When the reaction O-H* + Ru(tmm)(CO)3 → O-Ru(CO)3(tmm·H)* (Ru(tmm)(CO)3 = tricarbonyl(trimethylenemethane)ruthenium) at a full inhibitor layer of (dimethylamino)trimethylsilane (bound by SiMe3(NMe2) + H* → SiC3H9* + C2H7N; 2.8 per nm²), less one molecule per cell, on amorphous SiO2 with 4.1 OH per nm² (1.45 nm² cell, gas at 10 Pa) is calculated with transition-state theory on ωB97M-V//r2SCAN+rVV10 (remark: not checked against measurements; one patch of a glass that a learned potential made; the product can fall back, so it assumes a further step that takes 1 s; the slab has a lower form; with estimated vibrations), the log10 of the net rate per site in s⁻¹, ignoring competing reactions (150 °C) is -13.2, the log10 of the net rate per site in s⁻¹, ignoring competing reactions (250 °C) is -12.0 and the log10 of the net rate per site in s⁻¹, ignoring competing reactions (350 °C) is -12.3.

We ran transition-state theory on HSE06-D3(BJ)//r2SCAN+rVV10 on the reaction Ru(tmm)(CO)3 → Ru(tmm)(CO)2* + CO (Ru(tmm)(CO)3 = tricarbonyl(trimethylenemethane)ruthenium) on β-Si3N4(0001) with 6.0 OH and 6.0 NH per nm² (1.50 nm² cell, gas at 10 Pa) (remark: r2SCAN+rVV10 missed its lab check on sticking probabilities; the slab has a lower form; with estimated vibrations) and found that its log10 of the net rate per site in s⁻¹, ignoring competing reactions (150 °C) is -14.4, its log10 of the net rate per site in s⁻¹, ignoring competing reactions (250 °C) is -11.7, its log10 of the net rate per site in s⁻¹, ignoring competing reactions (350 °C) is -9.8 and its log10 of the net rate per site in s⁻¹, ignoring competing reactions (450 °C) is -8.4.

We ran transition-state theory on optB88-vdW//r2SCAN+rVV10 on the reaction [C4H9S]* + Ti(NMe2)4 → NMe2* + [C4H9S]Ti(NMe2)3 (Ti(NMe2)4 = tetrakis(dimethylamido)titanium) at a full inhibitor layer of butanethiol (bound by BuSH → C4H9S* + ½ H2; 5.7 per nm²) on bare ruthenium(0001) (1.57 nm² cell, gas at 10 Pa) (remark: not checked against measurements; a structure isn't fully relaxed; a surface atom is drawn up, over an unknown barrier; an inhibitor lifts off the surface, over an unknown barrier; from a constrained structure, not a true saddle; its electronic state is in doubt; the final products' energy is unknown; with estimated vibrations) and found that its log10 of the net rate per site in s⁻¹, ignoring competing reactions (150 °C) is -75.8, its log10 of the net rate per site in s⁻¹, ignoring competing reactions (250 °C) is -62.6 and its log10 of the net rate per site in s⁻¹, ignoring competing reactions (350 °C) is -53.7.

When the reaction [C5H7O2]* + HfCl4 → Cl* + [C5H7O2]HfCl3* at a full inhibitor layer of acetylacetone (enol) (bound by Hacac + OH* → C5H7O2* + H2O; 3.6 per nm²) on amorphous Al2O3 with 7.2 OH per nm² (1.11 nm² cell, gas at 10 Pa) is calculated with transition-state theory on HSE06-D3(BJ)//r2SCAN+rVV10 (remark: not checked against measurements; a product has no bond to the surface, and might desorb; an unconfirmed saddle; one patch of a glass that a learned potential made; the slab has a lower form; with estimated vibrations), the log10 of the net rate per site in s⁻¹, ignoring competing reactions (150 °C) is -3.8, the log10 of the net rate per site in s⁻¹, ignoring competing reactions (250 °C) is -0.6 and the log10 of the net rate per site in s⁻¹, ignoring competing reactions (350 °C) is 1.3.

We ran transition-state theory on rev-vdW-DF2//r2SCAN+rVV10 on the reaction [C4H7O]* + HfCp2Me2 → Me* + [C4H7O]Hf(C5H5)2Me* (HfCp2Me2 = bis(cyclopentadienyl)dimethylhafnium) at a full inhibitor layer of butanal (bound by butanal → C4H7O* + ½ H2; 4.0 per nm²), less one molecule per cell, on bare W(110) (1.48 nm² cell, gas at 10 Pa) (remark: not checked against measurements; the product can fall back, so it assumes a further step that takes 1 s; with estimated vibrations) and found that its log10 of the net rate per site in s⁻¹, ignoring competing reactions (150 °C) is -6.3, its log10 of the net rate per site in s⁻¹, ignoring competing reactions (250 °C) is -5.8 and its log10 of the net rate per site in s⁻¹, ignoring competing reactions (350 °C) is -6.4.